First-principles data

When Ca3(O3)(SeO3)3 (space group P1) is calculated with r2SCAN, the largest atomic moment is 0.25 μB and the magnetisation is 0.00 T.
When NdPd3H4 (space group Cmm2) is calculated with r²SCAN+rVV10, the energy of formation is -0.45 eV/atom.
When PbFe2O4 (space group I-4) is calculated with HSE06, the net moment is 0.00 μB/atom.
We ran PBEsol on Nb2FeC (space group P6_3/mmc) (remark: the magnetic order is undecided) and found that its largest atomic moment is 1.52 μB, its magnetisation is 0.00 T, its size of the spin polarisation at Fermi level is 0.00 % and its lead of parallel spins over the best other order is -4 meV per magnetic atom.
When BeAlVSiO4(PO4) (space group P3) is calculated with r²SCAN+U, the energy of formation is -2.81 eV/atom.
When YNbO3 (space group Pnma) is calculated with r2SCAN, the energy of formation is -3.31 eV/atom.
When AlV2O5 (space group C2/c) is calculated with r²SCAN+U, the largest atomic moment is 1.37 μB, the magnetisation is 0.00 T and the lead of parallel spins over the best other order is -6.8 meV per magnetic atom.
When NiPd (space group P-6m2) is calculated with r2SCAN, the net moment is 0.57 μB/atom.
We ran r²SCAN+U on CuSiO3 (space group P21/m) and found that its energy of formation is -2.17 eV/atom.
When Ba2MoTcO6 (space group Fm-3m) (j: 0.62, double counting: following, bands: r2scan, kelvin: 600) is calculated with r²SCAN+DMFT at 600 K with J = 0.62 eV, the magnetic ions' share of the states at the poorer edge of the gap by DMFT, taken as 0 if there is no gap or a wide band sets it is 0.00 %.
When La3RhS6 (space group Pnnm) (NM calculation) is calculated with r²SCAN+rVV10, the volume is 22.0 Å³/atom.
We ran r2SCAN on Cu2Ru2O5 (space group P1) and found that its largest atomic moment is 1.00 μB, its magnetisation is 0.05 T and its size of the spin polarisation at Fermi level is 18 %.
We ran r2SCAN on the (10-10) surface of 8H-SiC (space group P6_3mc) and found that its surface energy is 3.79 J/m2. Experimentally, SiC (hexagonal, P63mc) has a mean surface energy of 3 J/m².
When Cd3TeO5 (space group P2_1) is calculated with r²SCAN+rVV10, the density is 7.26 g/cm³, the energy above competing phases is 52 meV/atom and the cohesive energy is 3.57 eV/atom.
When Rh2InSb (space group Pmn2_1) is calculated with r2SCAN, the bulk modulus is 120 GPa.
When Mn3Si2O9 (space group Cm) is calculated with r²SCAN+U+rVV10, the bulk modulus is 58 GPa.
We ran r²SCAN+U on CrWO4 (space group I4_1md) and found that its net moment is 0.67 μB/atom.
When the (120) surface of LiSiB6 (space group Cmce) is calculated with r2SCAN, the surface energy is 2.57 J/m2.
We ran r2SCAN on Zr5B4 (space group Pmmm) and found that its energy of formation is -0.66 eV/atom.
When Gd3In5O12 (space group R-3) is calculated with r2SCAN (remark: the magnetic order is undecided), the net moment is 0.00 μB/atom.
When Li22Cu4O13 (space group I4/m) is calculated with r2SCAN, the energy of formation is -1.67 eV/atom.
We ran r²SCAN+U on Fe5O8 (space group P2_1/c) and found that its bulk modulus is 194 GPa.
We ran r2SCAN on Sr3RhO5 (space group P-1) and found that its energy of formation is -2.38 eV/atom.
We ran r²SCAN+rVV10 on Ni3Ga2Sb4 (space group P2_1/m) and found that its energy of formation is -0.24 eV/atom.
We ran r²SCAN+rVV10 on Th2GaAs (space group I4_1/amd) and found that its density is 9.15 g/cm³, its energy above competing phases is 85 meV/atom, its cohesive energy is 5.72 eV/atom and its states at Fermi level is 0.41 per eV per atom.
We ran r²SCAN+U+rVV10 on W2MoO7 (space group P-1) and found that its energy of formation is -2.12 eV/atom.
We ran r2SCAN on Fe3Co4Al (space group P4/mmm) and found that its bulk modulus is 203 GPa.
We ran r2SCAN on Ge2TeO6 (space group P-31m) and found that its electronic permittivity is 5.85, its lowest optical vibration at Γ is -144 cm⁻¹ and its highest vibration at Γ, with the longitudinal shift is 703 cm⁻¹.
We ran r2SCAN on BaRh2Ge2As4 (space group P2_1/c) and found that its energy of formation is -0.41 eV/atom.
When Sb2Si3S6 (space group P-1) is calculated with r2SCAN, the energy of formation is -0.61 eV/atom.
We ran r2SCAN on B21C2 (space group C2/m) and found that its volume is 7.3 Å³/atom.
We ran HSE06 on CaNiScO4 (space group P2/c) and found that its computed band gap is 3.12 eV.